DFT results

fcc Cu Σ3(111)[1-10] symmetrical tilt grain boundary with In solute (solute coverage of one atom per 0.66 nm²) was studied in RPBE (remark: the same calculation in r2SCAN missed its lab check), where its solute binding energy at the most stable site relative to a substitutional site in bulk Cu, negative if bound equals 0.01 eV.